formula, space group, system, functional, remark, result
"Si0.5Ge0.5(100)-(2×1), with one H on each dimer atom", -, "O atom (in CO; bonded to C) of reacted CO (inserted into a surface Ge-Si bond), coverage 0.82 per nm²", PBEsol ΔSCF on r²SCAN+rVV10 geometries, "not checked against measurements; one random arrangement of the alloy; other products may be lower; less sure, as electrons probably drifted into a level that the hole pulls down", O 1s binding energy minus that of O bonded to C in gaseous CO -7.09 eV
HfO2/SiO2 on Si(001) (model 2), -, O atom (bonded to 2 Si at 1.61 to 1.72 Å with an angle of 159°; 1.7 Å from the defect's centre; 0.1 Å into the amorphous SiO2 from the Si/SiO2 interface at the channel's upper face) at a Si dangling bond (backed by two Si and one O) (charge -1; 0.2 Å into the Si from the Si/SiO2 interface at the channel's upper face) in a stack, r²SCAN ΔSCF on HSE06 geometries, atoms' shifts narrowly missed their lab check; one small model of the interface, O 1s binding energy shift with respect to the same atom without the defect -1.06 eV
amorphous gallium-zinc oxide (1:5 Ga:Zn), -, "O atom (neighbours Ga at 1.85 Å (which has 4 O), Zn at 1.91 Å (4 O), Zn at 1.93 Å (4 O)), pristine, quenched model 2", LAK ΔSCF on r²SCAN geometries, not checked against measurements; a learned potential made the glass, ΔEB(O 1s) with respect to the pristine-film O average -0.10 eV
(001)-oriented monoclinic HfO₂ between (001)-oriented TaN electrodes, -, O atom (bonded to 2 Hf at 1.98 to 2.19 Å and 1 Ta at 2.09 Å; 3.0 Å from the defect's centre; 2.0 Å into the monoclinic HfO2(001) from the electrode's outer plane) at O on N's site (in the electrode's outer plane) in a stack, LAK ΔSCF on r²SCAN geometries, "atoms' shifts narrowly missed their lab check; one small model of the interface; the stack has a lower, rebuilt form", O 1s binding energy shift with respect to the same atom without the defect 0.12 eV
α-aluminum oxide, No. 167, "point defect Os_Al, charge -1, atom: O with 3 Al at 1.79 to 1.93 Å and 1 Os at 2.09 Å, 2.1 Å from the defect", HSE06 ΔSCF on r²SCAN geometries, such values missed their lab check, ΔBE(O 1s) vs. defect-free bulk -0.83 eV
α-quartz silica, -, "Vac_Si–S_O, charge -2, atom: O with 1 Si at 1.62 Å and 1 S at 1.71 Å, 1.4 Å from the defect", r²SCAN ΔSCF, such values missed their lab check, ΔBE(O 1s) vs. defect-free bulk -2.24 eV; initial-state O 1s binding-energy shift with respect to the pristine crystal -1.49 eV; screening contribution to the O 1s binding-energy shift with respect to the pristine crystal -0.75 eV
InGaZnO₄ (IGZO), No. 10, "point defect Ag_Ga, Ga and Zn ordered in rows, charge 0, atom: O with 1 Ga at 1.95 Å, 1 Ag at 2.02 Å and 2 Zn at 2.06 Å, 2.0 Å from the defect", r²SCAN ΔSCF, "such values missed their lab check; less sure, as charge may have moved towards the hole", ΔEB(O 1s) relative to the same site in the perfect lattice 0.32 eV; O 1s BE shift referenced to the mean over O sites in the pristine host 0.39 eV; screening contribution to the O 1s binding-energy shift with respect to the corresponding site in the pristine crystal -0.78 eV
amorphous In-Ga-Zn oxide (In:Ga:Zn = 4:2:3), -, "O atom (neighbours In at 2.07 Å (which has 5 O), In at 2.12 Å (6 O), In at 2.14 Å (6 O)), defect-free, quenched sample 3", HSE06 ΔSCF on r²SCAN geometries, not checked against measurements; a learned potential made the glass, ΔEB(O 1s) with respect to the pristine-film O average -0.75 eV
a-Al₂O₃ between two TiN(001) contacts (5.2 extra O/nm²), -, O atom (bonded to 2 Al at 1.83 to 1.91 Å and 1 Y at 2.26 Å; bonded to the added Y; 4.2 Å into the amorphous Al2O3 from the electrode's outer plane) at Y on Al's site (3.6 Å into the amorphous Al2O3 from the electrode's outer plane) in a stack, PBEsol ΔSCF on r²SCAN geometries, "atoms' shifts narrowly missed their lab check; one small model of the interface; the stack has a lower, rebuilt form; includes a wider rearrangement of the stack; atoms move off their sites; the shift's zero is unsure by a few tenths of an eV", "EB(O 1s) − ⟨EB⟩(O 1s in defect-free amorphous Al₂O₃, 3–5.5 Å from the metal) -0.75 eV; O 1s initial-state BE shift relative to the average for atoms between 3 and 5.5 Å from the metal in pristine amorphous Al₂O₃ -0.26 eV; core-hole screening contribution to the O 1s binding energy shift, referenced to the average over sites 3–5.5 Å from the metal in defect-free a-Al₂O₃ -0.49 eV"
monoclinic HfO2, P21/c, "interstitial H next to interstitial N, charge 0, atom: O with 1 N at 1.49 Å and 3 Hf at 2.18 to 2.21 Å, 1.5 Å from the defect", PBEsol ΔSCF on r²SCAN geometries, such values missed their lab check, ΔEB(O 1s) relative to the same site in the perfect lattice 2.18 eV; O 1s BE shift referenced to the mean over O sites in the pristine host 1.94 eV
amorphous gallium-zinc oxide (1:2 Ga:Zn), -, "O atom (neighbours Ga at 1.82 Å (which has 4 O), Zn at 1.93 Å (4 O), Zn at 1.93 Å (4 O); 3.33 Å from the defect) at an O vacancy holding one H (charge +1; as H on metal; the missing O was bonded to 1 Ga and 3 Zn; nearest metals Ga at 1.8 Å, Zn at 1.9 Å, Zn at 2.4 Å, Zn at 3.0 Å and Zn at 3.2 Å)", LAK ΔSCF on r²SCAN geometries, "not checked against measurements; a learned potential made the glass; without the cell's charged background, about 0.2 eV higher per unit of positive charge", ΔEB(O 1s) with respect to the pristine-film O average -0.14 eV
"amorphous multicomponent oxide with In, Ga and Zn cations in a mole ratio of 2:1:3", -, "O atom (neighbours Ga at 1.86 Å (which has 4 O), Ga at 1.96 Å (5 O), In at 2.24 Å (6 O), Ga at 2.33 Å (5 O)), pristine, quenched model 1", r²SCAN ΔSCF, not checked against measurements; a learned potential made the glass, ΔEB(O 1s) with respect to the pristine-film O average 0.46 eV
amorphous Al₂O₃ on an amorphous InGa₃Zn₂O₈ substrate, -, O atom (bonded to 2 Al at 1.70 to 1.81 Å with an angle of 156°; 4.7 Å from the defect's centre; 3.7 Å into the amorphous Al2O3 from the interface) at an O vacancy (charge 0; 5.2 Å into the amorphous Al2O3 from the interface) in a stack, PBEsol ΔSCF on HSE06 geometries, atoms' shifts narrowly missed their lab check; one small model of the interface, "O 1s binding energy shift with respect to the same atom without the defect 0.00 eV; O 1s chemical shift due to initial-state effects, relative to the same atom in the defect-free system 0.05 eV; final-state relaxation contribution to the O 1s BE shift vs. the same atom with no defect -0.05 eV"
orthorhombic-phase (100) Hf₀.₅Zr₀.₅O₂ on top of a-SiO₂, -, O atom (bonded to 2 Zr at 2.05 to 2.18 Å and 1 Hf at 2.06 Å; 2.5 Å from the defect's centre; 2.9 Å into the orthorhombic Hf0.5Zr0.5O2 from the interface) at an O vacancy (charge -2; 1.8 Å into the orthorhombic Hf0.5Zr0.5O2 from the interface) in a stack, HSE06 ΔSCF, atoms' shifts narrowly missed their lab check; one small model of the interface; the alloy is an ordered stand-in, O 1s binding energy shift with respect to the same atom without the defect -0.08 eV
"bare Si(100), with buckled dimers (p(2×2))", -, "O atom (in C5MoO5; bonded to C; O-C 1.15 Å; one of 3 alike) of reacted Mo(CO)6 (split into C5MoO5 (on Si) and CO (on Si)), coverage 0.85 per nm²", r²SCAN ΔSCF on r²SCAN+rVV10 geometries, not checked against measurements; other products may be lower, core-level O 1s binding-energy shift (relative to O bonded to C in gaseous hexacarbonylmolybdenum) -1.46 eV; initial-state part of the O 1s shift (relative to O bonded to C in gaseous hexacarbonylmolybdenum) 0.14 eV; final-state (screening) part of the O 1s shift (relative to O bonded to C in gaseous hexacarbonylmolybdenum) -1.60 eV
"metal–insulator–metal stack of o-Hf₀.₅Zr₀.₅O₂ and two W(001) contacts, enriched in oxygen by 6.0 atoms per nm²", -, O atom (bonded to 2 W at 2.03 to 2.17 Å and 2 Zr at 2.13 to 2.20 Å; 2.4 Å from the defect's centre; 1.5 Å outside the electrode's outer plane that the polarization points towards) at interstitial H (0.4 Å outside the electrode's outer plane that the polarization points towards) in a stack, LAK ΔSCF on r²SCAN geometries, "atoms' shifts narrowly missed their lab check; one small model of the interface; the stack has a lower, rebuilt form; the shift's zero is unsure by a few tenths of an eV", core-level O 1s binding-energy shift (relative to the mean line 3 to 5.5 Å from the metal in the orthorhombic Hf0.5Zr0.5O2 without the defect) 0.03 eV
amorphous Al₂O₃ layer on the ZnO(112̄0) substrate, -, O atom (bonded to 3 Al at 1.78 to 1.88 Å; 5.8 Å into the amorphous Al2O3 from the interface) in a stack, PBEsol ΔSCF on HSE06 geometries, atoms' shifts narrowly missed their lab check; one small model of the interface; includes this model's interface dipole, O 1s binding energy shift relative to the average inside the ZnO layer 0.44 eV; initial-state (IS) term of the O 1s core-level shift (CLS) with the mean line inside the ZnO set to zero -0.91 eV; O 1s final-state shift vs. the mean BE inside the ZnO layer 1.35 eV
"amorphous multicomponent oxide with In, Ga and Zn cations in a mole ratio of 1:4:1", -, "O atom (neighbours Ga at 1.93 Å (which has 4 O), Zn at 1.97 Å (4 O), In at 2.24 Å (5 O), In at 2.25 Å (4 O); 2.79 Å from the defect) at an O vacancy (charge 0; the missing O was bonded to 1 In and 2 Ga; nearest metals In at 1.1 Å, Ga at 1.5 Å, Ga at 3.2 Å, Ga at 3.3 Å and Ga at 3.4 Å)", HSE06 ΔSCF on r²SCAN geometries, not checked against measurements; a learned potential made the glass; includes a lasting rearrangement of the glass, ΔEB(O 1s) with respect to the pristine-film O average 0.20 eV
wurtzite zinc oxide, -, "Hᵢ–Na_Zn, charge 0, atom: O with 1 H at 0.98 Å, 3 Zn at 2.10 to 2.11 Å and 1 Na at 2.27 Å, 1.0 Å from the defect", r²SCAN ΔSCF, such values missed their lab check, ΔBE(O 1s) vs. defect-free bulk 1.90 eV; initial-state O 1s binding-energy shift with respect to the pristine crystal 1.19 eV; screening contribution to the O 1s binding-energy shift with respect to the pristine crystal 0.71 eV
monoclinic HfO2(010) between TiN(001) electrodes with 3.7 more O per nm², -, O atom (bonded to 1 Ti at 1.81 Å and 1 Hf at 1.97 Å with an angle of 122°; 2.5 Å from the defect's centre; 1.9 Å into the monoclinic HfO2(010) from the electrode's outer plane) at interstitial F (2.6 Å into the monoclinic HfO2(010) from the electrode's outer plane) in a stack, LAK ΔSCF on r²SCAN geometries, atoms' shifts narrowly missed their lab check; one small model of the interface; includes a wider rearrangement of the stack, O 1s binding energy shift with respect to the same atom without the defect -0.59 eV
bare hexagonal La2O3(0001), -, "O atom (in ClMoO2; bonded to Mo, and to La of the surface; one of 2 alike) of the adsorbed product of the step MoO2Cl2 → MoO2Cl* + Cl*, coverage 0.83 per nm²", PBEsol ΔSCF on r²SCAN+rVV10 geometries, "its lab check passed, but had no case like this; the substrate's O line converged slowly; the product may have lower forms; a little less sure, as it converged slowly", XPS chemical shift of O 1s from the substrate component 1.03 eV
uncovered (111) face of iridium, -, "O atom (bonded to C, and to 2 Ir of the surface) of intact adsorbed HCHO, coverage 0.98 × 10¹⁴ cm⁻²", RPBE ΔSCF on r²SCAN+rVV10 geometries, "not checked against measurements; at best metastable, as a reacted form is lower", "chemical shift of the oxygen 1s binding energy relative to oxygen bonded to carbon in HCHO vapour, corrected by adding the work function of the adsorbate-free surface -3.47 eV"
amorphous Al₂O₃ on an amorphous InGaZnO₄ substrate, -, "O atom (bonded to 1 Ga at 1.87 Å, 2 Zn at 2.04 to 2.17 Å and 1 In at 2.17 Å; 3.5 Å from the defect's centre; 4.1 Å into the amorphous InGaZnO4 from the interface) at interstitial H (charge +1; 4.7 Å into the amorphous InGaZnO4 from the interface) in a stack", r²SCAN ΔSCF on HSE06 geometries, atoms' shifts narrowly missed their lab check; one small model of the interface; includes a wider rearrangement of the stack; not converged with the cell's size, O 1s binding energy shift with respect to the same atom without the defect 0.42 eV
m-zirconium dioxide, -, "point defect Ir_Zr, charge -1, atom: O with 1 Ir at 2.02 Å and 2 Zr at 2.04 to 2.09 Å, 2.0 Å from the defect", r²SCAN ΔSCF, such values missed their lab check, "ΔEB(O 1s) relative to the same site in the perfect lattice 0.18 eV; O 1s BE shift referenced to the mean over O sites in the pristine host -0.05 eV; O 1s BE shift due to initial-state effects, relative to the same lattice site in the pristine bulk 0.34 eV; screening contribution to the O 1s binding-energy shift with respect to the corresponding site in the pristine crystal -0.16 eV"
amorphous gallium-zinc oxide (1:1 Ga:Zn), -, "O atom (neighbours Ga at 1.85 Å (which has 4 O), Ga at 1.87 Å (3 O), Zn at 1.95 Å (4 O); 1.81 Å from the defect) at an O vacancy holding one H (charge -1; as H on metal; the missing O was bonded to 2 Ga and 1 Zn; nearest metals Ga at 1.9 Å, Zn at 1.9 Å, Ga at 2.4 Å, Zn at 3.2 Å and Ga at 3.3 Å)", LAK ΔSCF on r²SCAN geometries, "not checked against measurements; a learned potential made the glass; metals trap two of the electrons, and in HSE06 such forms are almost never as stable as charge +1; without the cell's charged background, about 0.2 eV higher per unit of positive charge", ΔEB(O 1s) with respect to the pristine-film O average -0.36 eV
uncovered (0001) face of ruthenium, -, "O atom (bonded to C and Si, and to Ru of the surface; one of 3 alike) of intact adsorbed Si(OEt)4, coverage 0.99 × 10¹⁴ cm⁻²", r²SCAN ΔSCF on r²SCAN+rVV10 geometries, not checked against measurements; the hole is probably overscreened in this small cell, "core-level O 1s binding-energy shift (relative to O bonded to C and Si in gaseous Si(OEt)4, after adding the adsorbate-free surface's work function) 0.68 eV; final-state (screening) part of the O 1s shift (relative to O bonded to C and Si in gaseous Si(OEt)4, after adding the adsorbate-free surface's work function) -2.41 eV"
amorphous In-Ga-Zn oxide (In:Ga:Zn = 1:3:6), -, "O atom (neighbours Ga at 1.86 Å (which has 4 O), Zn at 1.95 Å (4 O), Zn at 2.00 Å (3 O), Zn at 2.24 Å (4 O); 2.69 Å from the defect) at an O vacancy (charge 0; the missing O was bonded to 4 Zn; nearest metals Zn at 1.6 Å, Zn at 1.7 Å, Zn at 1.8 Å, Zn at 1.9 Å and Zn at 2.7 Å)", r²SCAN ΔSCF, not checked against measurements; a learned potential made the glass, ΔEB(O 1s) with respect to the pristine-film O average -0.12 eV
W(110)/a-SiO₂/W(110) stack with 1.8 extra O atoms per nm², -, O atom (bonded to 2 Si at 1.60 to 1.61 Å with an angle of 146°; 5.0 Å into the amorphous SiO2 from the electrode's outer plane) in a stack, r²SCAN ΔSCF, "atoms' shifts narrowly missed their lab check; one small model of the interface; the stack has a lower, rebuilt form; the shift's zero is unsure by a few tenths of an eV", core-level shift (CLS) of O 1s from its mean binding energy in amorphous SiO₂ between 3 and 5.5 Å from the metal 0.28 eV
amorphous indium-gallium oxide (1:2 In:Ga), -, "O atom (neighbours Ga at 1.81 Å (which has 4 O), In at 2.10 Å (6 O), In at 2.11 Å (6 O); 3.83 Å from the defect) at an O vacancy (charge +2; the missing O was bonded to 1 In and 2 Ga; nearest metals Ga at 1.8 Å, Ga at 2.2 Å, In at 2.7 Å, Ga at 3.5 Å and Ga at 3.5 Å)", HSE06 ΔSCF on r²SCAN geometries, "not checked against measurements; a learned potential made the glass; includes a lasting rearrangement of the glass; without the cell's charged background, about 0.2 eV higher per unit of positive charge", ΔEB(O 1s) with respect to the pristine-film O average -0.51 eV
amorphous Si3N4 with 4.3 NH2 and 4.3 NH per nm², -, "O atom (bonded to C and Hf, and to Si of the surface) of intact adsorbed Hf(OMe)4, coverage 0.86 per nm²", r²SCAN ΔSCF on r²SCAN+rVV10 geometries, "not checked against measurements; one small patch, and a learned potential made the glass; the surface is metastable, as it has a lower form", EB(O 1s) − EB(O 1s of O bonded to C and Hf in Hf(OMe)4 gas) -0.82 eV; initial-state part of the O 1s shift (relative to O bonded to C and Hf in gaseous Hf(OMe)4) 0.26 eV; final-state (screening) part of the O 1s shift (relative to O bonded to C and Hf in gaseous Hf(OMe)4) -1.08 eV
β-gallium(III) oxide, No. 12, "Vac_O–C_O, charge +2, on the O site with 4 Ga at 1.87 to 2.08 Å and the O site with 3 Ga at 1.84 to 1.94 Å, atom: O with 1 C at 1.57 Å and 2 Ga at 1.94 to 1.96 Å, 1.6 Å from the defect", HSE06 ΔSCF on r²SCAN geometries, such values missed their lab check, ΔEB(O 1s) relative to the same site in the perfect lattice 2.41 eV; O 1s BE shift referenced to the mean over O sites in the pristine host 2.54 eV
"amorphous multicomponent oxide with In, Ga and Zn cations in a mole ratio of 1:1:2", -, "O atom (neighbours Ga at 1.82 Å (which has 4 O), Ga at 1.86 Å (4 O), Zn at 2.03 Å (4 O)), pristine, quenched model 5", HSE06 ΔSCF on r²SCAN geometries, not checked against measurements; a learned potential made the glass, ΔEB(O 1s) with respect to the pristine-film O average 0.75 eV